Calculated properties

formula  space group  functional  excess enthalpy over a mechanical mixture of R3m SnSiC2 and R3m GeSiC2 [meV atom⁻¹]
SnGeSi2C4  Pm  GGA-PBEsol  21.30